Computed values

DFT-r2SCAN predicts that an Ir_Ru center in Ru₂CoNi₂Al₅ (#123) (sublattice concentration 1/8) (remark: doubtful) has an energy of substitution of -0.8 eV.
DFT-r2SCAN predicts that Pb substituting for Al in ZnCrAlS4 (Imma) (1 in 4) (remark: doubtful: the moment doesn't fit the electron count, so bands are partly filled on this k-mesh) has a theoretical energy separation between the highest filled and lowest empty states of 0.000 eV.
DFT-HSE06 gives a neutral Ga_Eu center in EuGa₄ (#139) (calculated in a cell of 25 atoms) (remark: doubtful) an average DOS within approximately ±0.4 eV of the Fermi level of 0.194 states/eV per atom.
EV93 gives a (101̄1) slab of alpha-quartz GeO₂ (#152) (10.3 Å thin film) an E_vac − E_VBM of 7.0 eV.
DFT (LDA) predicts that TiRhCoSn (#216) (remark: not the ground state) has a net magnetic moment μ of 0.3 μB per atom.
MS-B86bl gives a neutral Hf_As center (site 2 of 2) in Ca₃Sc₂HfAs₆ (#12) (calculated in a cell of 36 atoms) an average DOS within approximately ±0.4 eV of the Fermi level of 0.231 states/eV per atom.
DFT-r2SCAN gives a (111) slab of RhPt₃ (#221) (4.5 Å thin film) a work function Φ of 5.6 eV.
rev-vdW-DF2 predicts that CdSnAsP (#24) has an E_f of -0.1 eV per atom.
PBEsol+DMFT predicts that a (110) slab of Nb₅Cr₄Fe (#123) (4.3 Å thin film) has a theoretical band gap of 0.0 eV.
r2SCAN+rVV10 predicts that Cu substituting for Ni (site 3 of 4) in Sc2Ni9Ga (P4/mmm) (1 in 36) (remark: doubtful: it includes the strain energy of another functional's geometry) has an energy of substitution of 0.2 eV.
DFT-PBEsol gives Hf2GaC (R-3m) a min. optical phonon freq. at Γ (imag. as negative) of 117.9 1/cm.
DFT-HSE06 gives a (112̄0) slab of SmTlSe₂ (#166) (4.2 Å thin film) a net magnetic moment μ of 1.2 μB per atom.
PBEsol+D3(BJ) predicts that a neutral Zn_Mg center in MgZn₂S₃ (#119) (calculated in a cell of 30 atoms) has a theoretical max. energy gap near EF of 2.240 eV and a theoretical energy separation between the highest filled and lowest empty states of 2.240 eV.
DFT-HSE06 gives a neutral Hᵢ center in Pb₈S₅Se₃ (#25) (32-site supercell, all Δμ = 0 relative to the elemental phases) (remark: doubtful: it includes the strain energy of another functional's geometry) an energy of formation of 1.3 eV.
BEEF-vdW gives Si substituting for C (next to 2 Ta and 4 Ti) in TaTi4C5 (I4/m) (1 in 15) an average DOS within approximately ±0.4 eV of the Fermi level of 0.248 states/eV per atom.
HSE06+D3(BJ) gives a freestanding sheet of HfSeTe (#8) (thickness 1 layer) a theoretical band gap of 0.5 eV.
PET-OMAD-S (machine-learned potential) predicts that Ta₄W₃Mo₄ (#12) has an E_f of -0.1 eV per atom.
PET-OMat-S (machine-learned potential) gives a neutral Vac_Bi center (6-fold site) in Au₂Bi₃ (#194) (in the gold-rich limit, using a cell of 30 atoms) an energy of formation of 0.8 eV.
DFT-HSE06 predicts that a film, in (010) orientation, of MgSiPAs (film thickness ca. 8 Å, Miller indices {110} referred to the underlying tetragonal lattice) has a theoretical band gap of 1.6 eV.
HISS gives a Ru_Sb center (3-fold site) in Sb₂AsS₂ (#12) (sublattice concentration 1/12) (remark: doubtful) a theoretical max. energy gap near EF of 0.773 eV.
DFT-HSE06 gives Au substituting for Ir in L12 TiIr3 (Pm-3m) (1 in 24) an average DOS within approximately ±0.4 eV of the Fermi level of 0.472 states/eV per atom.
DFT-r2SCAN gives a (001) slab of Ca₂PN₃ (#64) (11.2 Å thin film) an electron affinity (EA) of 1.3 eV.
PET-OMat-S (machine-learned potential) predicts that La3Rh2NiSn3 (P-62m) has a min. optical phonon freq. at Γ (imag. as negative) of 83.17 1/cm.
PET-OMat-S (machine-learned potential) gives Ca₂MgAsSb (#36) an isotropic shear modulus μ (Hill approximation) of 24.57 GPa, an E_VRH of 61.08 GPa, a Poisson's ratio (Voigt–Reuss–Hill average) of 0.243, a speed of sound (longitudinal, polycrystalline) of 4.527 km s⁻¹, a S-wave velocity of the polycrystalline material of 2.638 km s⁻¹ and a ΘD (elastic) of 285.8 K.
r2SCAN-L predicts that SrPtZn (#62) has an average DOS within approximately ±0.4 eV of the Fermi level of 0.346 states/eV per atom.
DFT-r2SCAN predicts that Pd16Te15Cl (P-6m2) has an a-axis lattice constant of 8.325 Å and a cell parameter along the c axis of 11.52 Å.
SevenNet-l3i5 (machine-learned potential) predicts that a neutral Mn-on-Ca antisite in Ca2MnWN4 (Pmn21) (32-atom cell, from the pure elements) has an energy of formation of 2.8 eV.
PET-OMat-S (machine-learned potential) predicts that Ti₂Ta₂CoRu₃Al₈ (#42) has a S-wave velocity of the polycrystalline material of 3.019 km s⁻¹ and a ΘD (elastic) of 400.7 K.
PET-MAD-S 1.6 (machine-learned potential) predicts that ScRu₂Ge₂ (#139) has an isotropic shear modulus μ (Hill approximation) of 47.66 GPa, an E_VRH of 129.3 GPa, a single-crystal elastic constant C11 of 229.5 GPa, a single-crystal elastic constant C12 of 105.6 GPa, a single-crystal elastic constant C13 of 110.0 GPa and a single-crystal elastic constant C33 of 244.3 GPa.
HSE06+D3(BJ) predicts that a Sb_S center (site 2 of 3) in Ga₈Te₅S₃ (#156) (sublattice concentration 1/9) (remark: doubtful) has a M_tot per cell of 1 Bohr magnetons.
PET-OMat-S+D3(BJ) (machine-learned potential) gives a neutral Ge vacancy (site 1 of 4) in Ba3Ge4 (Cmmm) (28-atom cell, Ba-rich) an energy of formation of 0.2 eV.
DFT-r2SCAN gives the (010) surface of AuAsTe4 (C2/m) (6.3 Å film) a surface energy per unit area of 0.2 J m⁻².